Computed values

phonons at Γ and the response to a field (r2SCAN+rVV10) gives orthorhombic Tl$_{2}$P$_{2}$S$_{6}$ (space group Immm, No. 71) a static dielectric constant ε$_{s}$ (AMSET input) of 16.8 and an effective polar-optical-phonon (POP) energy of 12 meV.
phonons at Γ and the response to a field (r2SCAN+rVV10) gives WSe2 (space group R3m) a static dielectric constant ε$_{s}$ (AMSET input) of 11.8 and an effective polar-optical-phonon (POP) energy of 33 meV.
phonons at Γ and the response to a field (r2SCAN+rVV10) gives trigonal Bi$_{4}$Al$_{2}$S$_{9}$ (space group P$\bar{3}$c1, No. 165) a static dielectric constant ε$_{s}$ (AMSET input) of 31.9 and an effective polar-optical-phonon (POP) energy of 34 meV.
phonons at Γ and the response to a field (r2SCAN+rVV10) predicts that ZnIn2S4 (space group R3m) has a static dielectric constant ε$_{s}$ (AMSET input) of 12.0 and an effective polar-optical-phonon (POP) energy of 32 meV.
phonons at Γ and the response to a field (r2SCAN+rVV10) gives monoclinic SrSn$_{3}$S$_{4}$ (space group Pm, No. 6) a static dielectric constant ε$_{s}$ (AMSET input) of 29.9 and an effective polar-optical-phonon (POP) energy of 27 meV.
phonons at Γ and the response to a field (r2SCAN) gives PbLa2S4 (space group I-42d) a static dielectric constant ε$_{s}$ (AMSET input) of 53.5 and an effective polar-optical-phonon (POP) energy of 27 meV.
phonons at Γ and the response to a field (r2SCAN+U) gives Ba4Cu2O7 (space group C2/m) (temperature: 900, bands: hse06, carriers: electrons, doping: 19) a static dielectric constant ε$_{s}$ (AMSET input) of 15.8 and an effective polar-optical-phonon (POP) energy of 29 meV.
phonons at Γ and the response to a field (r2SCAN+rVV10) predicts that orthorhombic ordered Mg$_{0.5}$Cd$_{0.5}$Se (space group Pna2$_{1}$, No. 33) (temperature: 300, bands: hse06, carriers: holes, doping: 19) has a static dielectric constant ε$_{s}$ (AMSET input) of 7.9 and an effective polar-optical-phonon (POP) energy of 29 meV.